DFT results

Ni2Al3 (P-3m1), free-standing 1.2 nm thick (11-20) film, 6 atomic layers by r²SCAN (remark: this method missed its lab check on elements' work functions) → work function Φ 4.80 eV
Ag (No. 225), unsupported (111) film with a thickness of 0.71 nm, made, 3 atomic planes, ordered array of 6.9 H adatoms per nm² on the upper surface by RPBE on rescaled r2SCAN geometries (remark: this method missed its lab check on elements' work functions) → WF (avg. of top and bottom faces) 4.36 eV
molybdenum (211) surface, bare before adsorption, with 6.2 × 10¹⁴ Br atoms/cm² adsorbed, 0.97 nm² surface cell by RPBE//r2SCAN+rVV10 (remark: r2SCAN+rVV10 missed its lab check on level shifts; r2SCAN+rVV10's magnetism here may be an artefact) → WF 4.51 eV, shift in work function (ΔΦ) caused by the surface modification 0.58 eV
Ta2Si (No. 140), freestanding NW (wire axis ∥ [110], D = 0.84 nm), 30-atom Ta20Si10 repeat unit by PBEsol on rescaled r2SCAN geometries (remark: this method missed its lab check on elements' work functions; partly reconstructed from the ideal cut) → work function Φ 4.04 eV
TaSi2 (No. 180), freestanding NW (wire axis ∥ [2-1-10], D = 0.59 nm), 9-atom Ta3Si6 repeat unit by RPBE on rescaled r2SCAN geometries (remark: this method missed its lab check on elements' work functions; partly reconstructed from the ideal cut) → work function Φ 4.25 eV
RhSi (No. 62), unsupported (010) film with a thickness of 0.93 nm, made, thickness of 6 atomic planes by r²SCAN (remark: this method missed its lab check on elements' work functions) → work function Φ 4.83 eV
NbSi2 (No. 180), freestanding NW (wire axis ∥ [2-1-10], D = 1.08 nm), 30-atom Nb10Si20 repeat unit by RPBE on rescaled r2SCAN geometries (remark: this method missed its lab check on elements' work functions; partly reconstructed from the ideal cut) → work function Φ 4.18 eV
AuAl2 (No. 225), unsupported (100) film with a thickness of 0.8 nm, made, 5-layer slab, Al-terminated on both sides by PBEsol on rescaled r2SCAN geometries (remark: this method missed its lab check on elements' work functions) → work function Φ 4.30 eV